r²SCAN+SOC predicts that a La5YSb6(010) slab [C2/m] (13.6 Å slab) has a work function of 3.4 eV.

DFT (PBEsol) predicts that the (11-20) surface of Ag2Cu7 [P-31m] (4.6 Å film) has a work function of 4.6 eV.

r2SCAN meta-GGA gives a LaPb(001) slab [I41/amd] (16.6 Å slab) a work function of 2.9 eV.

DFT (PBEsol) gives a CdSb2(0001) slab [P-3m1] (11.0 Å slab) a work function of 5.2 eV.

r2SCAN meta-GGA gives the (100) surface of HfWO4 [Cmmm] (10.2 Å film) a work function of 4.7 eV.

vdW-DF3-opt1 gives a HfV2Ga4(101) slab [I4/mmm] (4.0 Å slab) a work function of 4.8 eV.

r2SCAN meta-GGA predicts that a Ta4WC5(100) slab [C2/m] (13.5 Å slab) has a work function of 4.3 eV.

HSE06 hybrid DFT gives a (100) film of MnNi4Ge (about 11 Å thick (on the ordered crystal's own axes), with Pd for the outermost Ni) (remark: doubtful) a work function of 4.3 eV.

r2SCAN meta-GGA gives the (100) surface of TaVSi [P4/nmm] (12.3 Å film) a work function of 4.4 eV.

rev-vdW-DF2 gives a 2D form of NbW3S8 [Pm] (thickness of 2 layers) a work function of 5.8 eV.

DFT-LDA gives the (10-10) surface of Ti2Si [P63/mmc] (15.2 Å film) a work function of 4.1 eV.

HSE06 hybrid DFT predicts that the (11-20) surface of MgSc2Hf [R-3m] (11.1 Å film) has a work function of 3.2 eV.

DFT (PBEsol) gives a Zr4CoPd(101) slab [P4/mcc] (8.2 Å slab) a work function of 3.6 eV.

r2SCAN meta-GGA gives a Sr2Ag2Ga(100) slab [C2/c] (10.0 Å slab) a work function of 2.4 eV.

rev-vdW-DF2 predicts that a HgSnBi2(11-20) slab [R-3m] (6.6 Å slab) has a work function of 4.1 eV.

r2SCAN meta-GGA gives a Ti4Ru5Sn(110) slab [P4/mmm] (4.3 Å slab) a work function of 4.5 eV.

HSE06 hybrid DFT gives a (010) slab of AuAsTe (approximately 8 Å thick, indexed in the unit cell of the ordered structure) a work function of 4.6 eV.

DFT-LDA predicts that a HfCoGe(001) slab [Pnma] (14.2 Å slab) has a work function of 4.0 eV.

DFT-LDA predicts that a Hf2Pt2GaBi(110) slab [I-42d] (4.5 Å slab) has a work function of 4.3 eV.

optPBE-vdW predicts that the (100) surface of YTe2 [P4/nmm] (19.7 Å film) has a work function of 5.4 eV.

optB88-vdW predicts that a BaZrIr(100) slab [P4/nmm] (14.0 Å slab) has a work function of 2.9 eV.

DFT-LDA gives a (100) slab of MoAlSb (thickness ≈ 9 Å, In substituted for the outermost Al) a work function of 4.3 eV.

DFT (PBEsol) gives a La2PtGa(100) slab [P21/m] (17.1 Å slab) a work function of 3.2 eV.

vdW-DF-cx predicts that the (100) surface of MgLaRhSi2 [I-4m2] (6.2 Å film) has a work function of 3.3 eV.